Simulation summary

harmonic transition-state theory on RPBE//rev-vdW-DF2 predicts that the reaction Ru(tmm)(CO)3* → Ru(CO)3* + tmm* on Ru(10-15) precovered with 8.9 NH per nm² (1.69 nm² cell, tmm: trimethylenemethane) (remark: no saddle, as the path falls straight to the products; may be too fast, as any rise to the separated fragments isn't counted) has a log10 γ (reaction probability per gas-phase collision with the surface, no blocking by the layer, 300 °C) of -19.4.

harmonic transition-state theory on optB88-vdW//rev-vdW-DF2 gives the reaction AlH3(N(CH3)3)* → AlH2(N(CH3)3)* + H* on Ir(111) precovered with 3.1 acac per nm² (1.61 nm² cell, acac: acetylacetonate) (remark: the same calculation in rev-vdW-DF2 missed its lab check on clean surfaces' barriers; the layer has a lower arrangement that the search missed; the layer rearranges into a higher form than its reference, and a lower one may exist; the search may have missed a lower arrangement of the layer; any barrier to entering the layer is left out; may be too fast, as any rise to the separated fragments isn't counted) a log10 γ (reaction probability per gas-phase collision with the surface, no blocking by the layer, 300 °C) of 0.0.

harmonic transition-state theory on rev-vdW-DF2 predicts that CH$_{3}$CH(CH$_{3}$)OH* → CH$_{3}$CH(CH$_{3}$)O* + H* on Rh(111) precovered with 1.3 hfac nm⁻² (1.57 nm² cell, hfac: hexafluoroacetylacetonate) (remark: this method missed its lab check on clean surfaces' barriers; the barrier may be too high, as the path starts above the reactants' lowest state; any barrier to entering the layer is left out; may be too fast, as any rise to the separated fragments isn't counted) has a log10 γ (reaction probability per gas-phase collision with the surface, no blocking by the layer, 300 °C) of -0.8.

harmonic transition-state theory on RPBE//rev-vdW-DF2 gives the formation of N(CH3)2* and NH2* from (CH3)2NNH2* on molybdenum (110) precovered with PF3 at an areal density of 3.6 × 10¹⁴ cm⁻² (A = 1.12 nm²) (remark: any barrier to entering the layer is left out; may be too fast, as any rise to the separated fragments isn't counted) a log10 γ (reaction probability per gas-phase collision with the surface, no blocking by the layer, 300 °C) of -3.1.